Simulation summary

compound  symmetry  system  functional  remark  surface energy [J/m2]
Y3Ru2Zn  P4/mmm  (101) surface plane, film thickness 12.9 Å  DFT-HSE06  doubtful: it includes the strain energy of another functional's geometry  1.62
La2FeAlO6  I4/m  (100) surface plane, film thickness 5.4 Å  r2SCAN+rVV10  not the ground state; doubtful: it includes the strain energy of another functional's geometry  1.35
ScCoPtGa  F-43m  (110) surface plane, film thickness 8.7 Å  DFT-r2SCAN  doubtful: it includes the strain energy of another functional's geometry  1.59
Ag3PTe4  Pmn21  (110) surface plane, film thickness 11.3 Å  DFT-PBEsol  -  0.10
VS (vanadium monosulfide)  P-6m2  (11-20) surface plane, film thickness 10.9 Å  DFT (LDA)  doubtful: it includes the strain energy of another functional's geometry  1.91
Ag2Zn8Ga  C2/m  (100) surface plane, film thickness 6.7 Å  DFT-HSE06  doubtful: it includes the strain energy of another functional's geometry  0.91
La4InGa2  R-3m  (10-11) surface plane, film thickness 8.9 Å  mBEEF  doubtful: it includes the strain energy of another functional's geometry  0.73
La5YAg4  P4/mmm  (110) surface plane, film thickness 10.6 Å  SevenNet-0 (machine-learned potential)  -  0.49
ScCu4P2  R-3m  (11-20) surface plane, film thickness 5.9 Å  HSEsol  doubtful: it includes the strain energy of another functional's geometry  1.42
PdAg2  Pnma  (001) surface plane, film thickness 9.1 Å  BEEF-vdW  doubtful: it includes the strain energy of another functional's geometry  0.94
CuPd6AuSn4  P-3m1  (10-10) surface plane, film thickness 3.9 Å  rev-vdW-DF2  doubtful: it includes the strain energy of another functional's geometry  0.92
Zr6PtPd  I4/mmm  (100) surface, 4.7 Å film  MACE-MPA-0 (machine-learned potential)  -  1.38